Computed values

formula & symmetry & system & theory & ΔH$_{sol}$(La on Nb site) [eV] & ΔH$_{sol}$(La on Nb site) at saturation [eV] & misfit volume of substitutional lanthanum on the niobium sublattice [Å^3] & La_Nb–vacancy binding energy [eV] \\
\hline
tetragonal Nb$_4$N$_5$ & I4/m & dilute La impurity & r2SCAN meta-GGA & -0.18 & 3.56 & 14.7 & 1.22 \\